Calculated properties

amorphous indium gallium zinc oxide with an atomic ratio of In:Ga:Zn = 2:1:3, O atom (bonded to 2 In, 1 Ga and 1 Zn; 3.63 Å from the defect) at interstitial H (charge +1; as a hydroxyl; nearest metals Ga at 2.4 Å, In at 2.5 Å, Zn at 2.6 Å, Zn at 2.7 Å and In at 3.2 Å) / r2SCAN (remark: such values missed their lab check; a learned potential made the glass; includes a lasting rearrangement of the glass) / NQCC C_Q for ¹⁷O: 2.39 MHz / EFG asymmetry parameter η: 0.17
A-type lanthanum sesquioxide, N_O–Si_La center, in its lowest form at each charge / HSE06 (remark: not checked against measurements) / lowest of the three principal elastic dipole components, charge +2, Fermi level pinned to the VBM (positive = lattice dilation): -12.4 eV / second-largest principal value of the elastic dipole tensor Pij at q = +2 with the Fermi level at the valence band edge (positive sign for expansion): -3.9 eV / most positive principal value of the elastic dipole tensor for charge state +2, Fermi level pinned at the VBM (positive for an expansive defect): 3.6 eV
α-cristobalite SiO2(101) with 4.9 single silanols per nm², band of the antisymmetric C-H stretch of CH3 bonded to C (one mode per cell) at the reacting site after the step Hf-O-H* + ZnEt2 → Hf-O-ZnEt* + C2H6 (earlier: HfCl4 binds at O-H and loses Cl as HCl, then H2O replaces the grafted group's Cl with OH, releasing HCl (three times)), 1.6 nm² cell / PBEsol (remark: another conformer than in r2SCAN+rVV10; the product may have lower forms) / avg. bond length (stretching bonds): 1.103 Å
bare rutile TiO2(110), ordered monolayer of the carboxylic acid C13H26O2 (R-COOH → RCOO* + H*, R = dodecyl, H* on a surface anion), 5.23 molecules per nm², 2 per cell / rev-vdW-DF2 (remark: not checked against measurements; sensitive to the slab's thickness; not every molecule is bonded to the surface; protons moved, so the layer isn't quite the equation's product) / energy of reaction per attached molecule starting from the unfunctionalised substrate and the gas (negative if downhill): -2.27 eV / grafting energy per unit area from the vapour onto the ungrafted surface (negative = favourable): -11.9 eV/nm²
adsorbate-free Ir(111), Si atom (bonded to 2 H and 2 N) of intact adsorbed SiH2(NEt2)2, coverage 0.63 per nm² / r2SCAN ΔSCF on r2SCAN+rVV10 geometries (remark: not checked against measurements; at best metastable, as a reacted form is lower) / initial-state part of the Si 2p3/2 shift (relative to Si bonded to 2 H and 2 N in gaseous SiH2(NEt2)2, after adding the adsorbate-free surface's work function): 1.93 eV
bare Mo(110), C atom (bonded to 3 H and N; one of 8 alike) of intact adsorbed Ti(NMe2)4, coverage 0.89 per nm² / RPBE ΔSCF on r2SCAN+rVV10 geometries (remark: not checked against measurements; the hole is probably overscreened in this small cell; a charge-transfer final state, so the main line may lie higher) / core-level C 1s binding-energy shift (relative to C bonded to 3 H and N in gaseous Ti(NMe2)4, a mean over 8 such atoms, after adding the adsorbate-free surface's work function): -0.12 eV
monoclinic HfO2(001) on amorphous SiO2, O vacancy (charge -1; spin moment 1 μB; 0.6 Å into the amorphous SiO2 from the interface; nearest its centre are Si at 1.4 Å, Hf at 1.9 Å and O at 2.1 Å) in a stack / PBEsol on HSE06 geometries (remark: atoms' shifts narrowly missed their lab check; one small model of the interface) / defect-induced Si 2p core-level binding-energy shift without final-state effects, for an individual atom 1.4 Å from the defect centre: -0.91 eV / defect-induced Hf 4f core-level binding-energy shift without final-state effects, for an individual atom 1.9 Å from the defect centre: -0.93 eV / defect-induced O 1s core-level binding-energy shift without final-state effects, for an individual atom 2.1 Å from the defect centre: -0.38 eV / defect-induced O 1s core-level binding-energy shift without final-state effects, for an individual atom 2.6 Å from the defect centre: 0.14 eV / initial-state ΔBE(O 1s) due to the defect (avg. of 2 atoms, lower ΔBE of 2 site types 2.7 Å from defect center): -0.38 eV / defect-induced initial-state O 1s binding-energy shift for one atom 2.7 Å from the defect center (higher-valued of 2 site types at that distance): -0.19 eV
initially bare Si(100), with buckled dimers (p(2×2)), after adsorbing 3.4 S per nm², reaction H2S(g) → S(surface) + H2(g), 1.18 nm² cell / r2SCAN+rVV10 (remark: this method missed its lab check on metals; a rebuilt layer, which a real surface needn't reach) / ΔEr averaged over coverage from 0 to this value: -1.65 eV
cubic yttrium sesquioxide, N_O–V_Y center, charge +1, spin 1/2, on the Y site with 6 O at a mean 2.28 Å, about C1 symmetry, nucleus: Y with 6 O at 2.21 to 2.43 Å and 1 N at 2.87 Å, 2.87 Å from the atom with the most spin / r2SCAN on HSE06 geometries / Voronoi spin population of the atom: 0.008 electrons
Al2Sc in Fd-3m, free-standing 1.83 nm thick (100) film, 19 atomic layers, both faces Al-terminated / RPBE on rescaled r2SCAN geometries / N(EF): 0.596 states/(eV atom)
W in Im-3m, randomly placed Ti atoms on W sites, 6.0 per 100 lattice sites / r2SCAN on PBEsol geometries / approximate relative contribution of tungsten to the PDOS at EF: 93 % / approximate relative contribution of titanium to the PDOS at EF: 7 %
amorphous In-Ga mixed oxide with a molar In-to-Ga ratio of 1:2, O atom (bonded to 1 In and 2 Ga; 3.44 Å from the defect) at an O vacancy (charge 0; the missing O was bonded to 3 In and 1 Ga; nearest metals Ga at 1.8 Å, In at 2.0 Å, In at 2.0 Å, In at 2.8 Å and In at 3.6 Å) / r2SCAN (remark: not checked against measurements; a learned potential made the glass; with the core hole its sign may differ) / initial-state contribution to the O 1s binding energy shift from the average over O atoms in the defect-free film: -0.13 eV / initial-state ΔBE(O 1s) vs. the same atom without the defect: 0.03 eV
CH3CH2I* dissociation to CH3CHI* + H* on I/Ru(0001) with 4.9 I atoms/nm², 1.02 nm² cell / r2SCAN+rVV10//rev-vdW-DF2 (remark: the same calculation in rev-vdW-DF2 missed its lab check on clean surfaces' barriers; any barrier to entering the layer is left out) / transition-state energy relative to the gas-phase reactant: 0.14 eV
F⁻ attack on a TiF3-OTi(OH)3 cluster representing TiO2 with Ti–O bond rupture in aqueous medium, 3 further explicit waters, etchant at 1 mol/L, a path on which the metal first binds the new group / LC-ωPBE-D3(BJ)/SMD//B3LYP-D4 (remark: this method missed its lab check; the metal has fewer neighbors than in many solids, so may react far more easily than its film; the metal may hold too few waters; ωB97M-V's barriers on metals are below measured ones; forms with a further bridge, which can be much lower, were left out) / lg(k/s⁻¹) per bond from Eyring theory at 25 °C and c(etchant) = 1 mol/L: 4.4
wet-etch step in which aqueous HF2⁻ breaks the Si-O bond of the SiO2 cluster model Si(OH)2F-OSi(OH)3, no further explicit waters, etchant at 1 mol/L, associative path / PBE0-D3(BJ)/SMD//B3LYP-D4 (remark: this method missed its lab check; with so few waters the barrier may be far off) / ΔG‡ at 25 °C (maximum rise in G from the reactants or any prior minimum): 42.5 kJ mol⁻¹ / lg(k/s⁻¹) per bond from Eyring theory at 25 °C and c(etchant) = 1 mol/L: 5.3
cubic trimolybdenum silicide in Pm-3n, No. 223, vacancy-mediated migration of Sb, on Mo's site, paired with a vacancy of Mo / RPBE on r2SCAN geometries (remark: not checked against measurements; an upper bound; activation energies built on it missed their lab check) / activation energy for migration in three dimensions: 2.80 eV / maximum saddle-point energy of the dopant-moving jumps, with the lowest dopant–vacancy pair as zero: 2.63 eV
amorphous Ta2O5, reaction Ta-O + HCl → Ta-Cl + H-O of one molecule with one Ta-O bond, at one 2.01 Å bond picked for a low transition state, with the attacked Ta bonded to 5 O, and the leaving O to 3 Ta at angles of 100° and 141° to the bond / transition-state theory on r2SCAN+rVV10 (remark: not checked against measurements; a learned potential made the glass; the search is unsure in glasses with a metal; the attacked bond doesn't fully break; no tunnelling or back reaction) / log₁₀ k (k in s⁻¹, from the reactant complex, 400 °C): 10.8 / base-10 logarithm of the per-bond reaction rate in s⁻¹ under equilibrium with the gas phase (p = 1 bar, T = 400 °C): 2.7 / log₁₀ k (k in s⁻¹, from the reactant complex, 900 °C): 11.5 / base-10 logarithm of the per-bond reaction rate in s⁻¹ under equilibrium with the gas phase (p = 1 bar, T = 900 °C): 3.9
wurtzite GaN in P63mc, B on Ga's site next to Cd on Ga's site, charge 0, spin 1/2, about C1 symmetry, nucleus: Cd with 4 N at 2.14 to 2.35 Å, part of the defect, 2.35 Å from the atom with the most spin / PBEsol on HSE06 geometries (remark: the isotropic part lacks core polarization) / isotropic hyperfine parameter a(¹¹¹Cd): 166 MHz / anisotropic ¹¹¹Cd hyperfine coupling constant b (A∥ = a + 2b): -27.0 MHz
Si2H6(ads) on HfSi(210) (Si-term., b < c < a) / RPBE//rev-vdW-DF2 (remark: the same calculation in rev-vdW-DF2 missed its lab check; an adsorbate has partly split) / adsorption energy E_ads (negative = bound): -1.00 eV / formation energy ΔEf with respect to gaseous SiH4 and H2: -0.88 eV
α-quartz GeO2 in P3121, F on O's site next to Y on Ge's site, charge -1, spin 1/2, about C1 symmetry, nucleus: O with 2 Ge at 1.74 to 1.77 Å, 3.41 Å from the atom with the most spin / HSE06 (remark: this charge is never the stable one) / ¹⁷O hyperfine coupling (Axx + Ayy + Azz)/3: -13.2 MHz / ¹⁷O anisotropic hfi parameter (A∥ − a)/2: -0.92 MHz / ¹⁷O NQCC: -7.31 MHz / EFG asymmetry parameter η: 0.67 / Voronoi spin population of the atom: 0.017 electrons / site-projected net spin of s character (PAW sphere): 0.002 electrons
polar orthorhombic (Pca21) HfO2 with Ba on 3.12% of the cation sites and W on 3.12% of the cation sites, stress-free, one quasi-random Hf30BaWO64 cell, single domain, axis 1 the long one and 3 along the polarization as counted from fluorite / PBEsol (remark: not checked against measurements) / piezoelectric modulus d33: -2.4 pm/V / piezoelectric modulus d31: -5.6 pm/V / piezoelectric modulus d32: -1.1 pm/V / piezoelectric modulus d15: -3.3 pm/V / piezoelectric modulus d24: 8.8 pm/V / d33,f (clamped film, along c): -4.45 pm/V
GaAlAs2 (space group P-4m2) in which C replaces 3.12% of the As atoms (6.8×10²⁰ cm⁻³), ordered alloy, periodic array of neutral dopants, at the undoped r2SCAN lattice, no spin-orbit coupling / TASK on r2SCAN geometries (remark: the same calculation in HSE06 missed its lab check) / hole optical effective mass: 0.493 m_e / unscreened plasma frequency: 1.38 eV
thermal ALD of CuAl2 on Al/Cu-terminated θ-CuAl2(101) from [Cu(Me-amd)]2, then Al(C2H5)3, doses: 10 Pa for 2 s then 100 Pa for 10 s, with 5 s purges, Me-amd: N,N'-dimethylacetamidinate / a mean-field microkinetic model on rev-vdW-DF2 (worse than guessing on published processes) (remark: this model missed its lab check; growth from the precursor alone may be false; the precursor already loosens a ligand as it lands; the model has no sink for the precursor's carbon, so any that stays limits growth; saturation is unsure, as dense layers rebuild the surface; no growth of CuAl2, with solid C favoured; that may be false, as this functional puts deposition too far uphill; not yet steady; deposition starts late, within 200 more cycles) / net Al gain per ALD cycle at a substrate temperature of 100 °C: 0.00 atoms/nm² / net Cu gain per ALD cycle at a substrate temperature of 100 °C: 0.0052 atoms/nm²
ordered Hf0.5Zr0.5O2 in Pc, No. 7, point defect Rh_Hf, net spin 1 μB at charge -2 and 0 μB at charge -3, in a metastable form at charge -2 / r2SCAN (remark: such energies were too low in their lab check) / vertical emission energy for radiative electron capture at charge state -2: 0.54 eV / E_abs for electron photoemission to the conduction band from q = -3 (vertical): 2.77 eV
CH3N adsorbed on Al-terminated NiAl(100) / rev-vdW-DF2 / shortest adsorbate-to-substrate N–Al bond distance: 1.92 Å / d(C–H) in the adsorbate: 1.10 Å / d(C–N) in the adsorbate: 1.48 Å
c-boron nitride, C_B–Mg_B center, charge 0, Cs symmetry, atom: the defect's C, with 4 N as neighbours / r2SCAN / largest wavenumber from the one-atom partial Hessian (rest of the lattice frozen): 1024 cm⁻¹ / ν̃_E (intermediate-stiffness axis, all other atoms fixed): 927 cm⁻¹ / lowest vibrational wavenumber from the single-atom partial Hessian (all other atoms frozen): 911 cm⁻¹
H at an interstitial site in amorphous In-Hf-Zn oxide (In:Hf:Zn = 3:1:2 at. ratio), charge +1, as a hydroxyl whose O is bonded to In at 2.10 Å, Zn at 2.12 Å, Hf at 2.31 Å, with the next O 1.56 Å from H / r2SCAN (remark: a learned potential made the glass; this method's wavenumbers just missed their lab check) / harmonic ν(O-H): 2784 cm⁻¹ / d(O–H): 1.009 Å / Bader charge of H: 0.62 e
H-terminated Ge(001)-(2×1) except at the reaction site, reaction F* + H* → HF(g) (recombinative desorption) at neighbouring atoms of two dimers in one row (Ge-F and Ge-H), 2.56 nm² cell / transition-state theory on HSE06-D3(BJ)//r2SCAN+rVV10 (remark: r2SCAN+rVV10 missed its lab check on barriers) / common logarithm of the reaction rate constant over the barrier (s⁻¹) at T = 300 °C: -3.4 / common logarithm of the reaction rate constant over the barrier (s⁻¹) at T = 400 °C: -1.0 / common logarithm of the reaction rate constant over the barrier (s⁻¹) at T = 500 °C: 0.9
a regular C-C bond with added S near the interface of SiO2 on the polar faces of 4H-SiC (model 4), 1.1 Å into the 4H-SiC from interface 1, the Si face, (0001), of 4H-SiC against SiO2 / HSE06 (remark: one site in one model) / total spin moment in charge state -1: 1 μB / closest-neighbor bond length of the S atom, to C, charge state -1: 1.755 Å / atomic charge of S in the intrinsic atomic orbital basis, charge state -1: -0.09 e / largest Hirshfeld-projected spin on any one atom, an S atom, charge state -1: 0.41 μB
WOCl4* → WOCl3* + Cl* over Si-terminated tetragonal WSi2(112) in the presence of 3.2 N(CH3)2 per nm², 1.24 nm² cell / rev-vdW-DF2 (remark: this method missed its lab check on clean surfaces' barriers; the layer rearranges into a higher form than its reference, and a lower one may exist; the clean surface was searched harder than the layer; the clean surface's value is doubtful) / difference in gas-referenced transition-state energy between the covered and clean surfaces (covered − clean): 0.84 eV
bare cubic TaN(100), distorted, reaction BH3 → BH2* + H* (dissociative adsorption), 1.54 nm² cell / r2SCAN+rVV10 (remark: its electronic state is in doubt; the ideal slab's distortion is peculiar to this cell) / R(B-H) in the transition-state geometry, bond broken: 1.94 Å / lower bound on the size of the imaginary frequency along the reaction coordinate at the TS: 391 cm⁻¹
MgO in Fm-3m, Sc on Mg's site, charge +1, atom: O with 1 Sc at 2.10 Å and 5 Mg at 2.12 to 2.14 Å, 2.1 Å from the defect / r2SCAN ΔSCF (remark: such values missed their lab check) / O 1s core-level shift relative to the perfect crystal: 0.68 eV / O 1s initial-state CLS vs. defect-free bulk: 0.90 eV / final-state contribution to the O 1s core-level shift relative to the perfect crystal: -0.22 eV